Bi2FeAlO6 (R3), -0.75% biaxial strain in the (0001) plane | DFT-LDA | total magnetic moment per atom: 0.5 Bohr magnetons per atom
Ca2Cr2O5 (Pbam), +2% biaxial strain in the (001) plane | r²SCAN+rVV10 (remark: not the ground state) | total magnetic moment per atom: 0.7 Bohr magnetons per atom
intermetallic AlWCo₄ (F-43m, no. 216) | GGA-PBEsol | total magnetic moment per atom: 0.2 Bohr magnetons per atom
zirconium vanadium nitride (ZrV₃N₄) (Cmmm, no. 65) | GGA-PBE (remark: not the ground state; doubtful) | total magnetic moment per atom: 0.2 Bohr magnetons per atom
B20 MnSi (P213), -0.5% biaxial strain in the (001) plane | DFT-LDA | total magnetic moment per atom: 0.4 Bohr magnetons per atom; vs observed: unstrained MnSi (P213): saturation moment per atom = 0.2 μB (below Curie temperature)
lanthanum manganese gold silicide (La₂Mn₃AuSi₄) (P-4m2, no. 115), (001)-plane biaxial strain: +1.5% | GGA-PBE | total magnetic moment per atom: 0.6 Bohr magnetons per atom
RbCoPBr (Cc, no. 9) | GGA-PBE | total magnetic moment per atom: 0.5 Bohr magnetons per atom
strontium vanadium tin sulfide (Sr₂VSnS₆) (P-3m1, no. 164), at 4.5 gigapascals | GGA-PBE | total magnetic moment per atom: 0.1 Bohr magnetons per atom
lithium manganese rhodium oxide (Li₂Mn₃RhO₈) (R-3m, no. 166) | r²SCAN | total magnetic moment per atom: 0.7 Bohr magnetons per atom
titanium platinum telluride (TiPtTe₄) (P2/m, no. 10), at 6 gigapascals | vdW-DF2 | total magnetic moment per atom: 0.0 Bohr magnetons per atom
vanadium tungsten titanium oxide (V₂WTiO₈) (Pm, no. 6) | GGA-PBEsol | total magnetic moment per atom: 0.3 Bohr magnetons per atom
SrMn2P2 (P-3m1) | r²SCAN | total magnetic moment per atom: 1.0 Bohr magnetons per atom